Computed values

According to r²SCAN, the Ti3Sn2O10 (100) surface (Cmm2, no. 35) (terminated by 5 O, with Ti6Sn4O10 beneath, from the bulk band edges) has an E_vac − E_CBM of 5.61 eV.

At the r2SCAN with HSE06 band edges level, a substitutional nitrogen impurity at the oxygen site (N_O) in DyOF (R-3m, no. 166) (remark: further charges may be stable; 4f levels left out) shows a (2+/3+) charge transition level above the VBM of 1.41 eV, a (2+/3+) charge transition level below the CBM of 5.25 eV, a (0/2+) charge transition level above the VBM of 2.02 eV, a (0/2+) charge transition level below the CBM of 4.64 eV, a (1-/0) charge transition level above the VBM of 2.45 eV and a (1-/0) charge transition level below the CBM of 4.21 eV.

At the r²SCAN level, a neutral Se vacancy in Zn8Se7S (F-43m) (site 4a at 0 0 0, Se-rich) shows a formation energy E_f of 3.84 eV.

At the r2SCAN with HSE06 band edges level, Zn3O(SO4)2 (P2_1/m, no. 11) (remark: only lower bounds) shows a p-type pinning level above the valence band edge of 1.46 eV and an n-type pinning energy below the conduction band minimum of 1.71 eV.

According to r2SCAN+rVV10, the (110) surface of SeO2 (P42/mbc) (ending in half a plane of O over Se, from the bulk band edges) has an E_vac − E_CBM of 3.73 eV.

According to r2SCAN with HSE06 band edges, Se vacancy in Li8N2Se (I41md) (in the growth that favours it most) (remark: further charges may be stable) has a formation energy at the VBM for charge state +2 of -2.01 eV, a formation energy at the VBM for charge state +1 of -1.03 eV and a formation energy at the VBM for charge state 0 of 0.60 eV.

At the HSE level, HfGe2F8 (C2/m, no. 12) shows a calculated energy band gap of an isolated layer of 6.50 eV.

According to r2SCAN+U, the (01-15) surface of CaVO2 (R-3m) (ending in half a plane of O over half a plane of V, half a plane of O and Ca, from the bulk band edges) has an E_vac − E_CBM of 1.15 eV.